| Formula | Space group | Functional | Cell volume per atom [A^3/atom] |
|---|---|---|---|
| TiLi4O4 | Cmcm | MACE-MPA-0 (machine-learned potential) | 10 |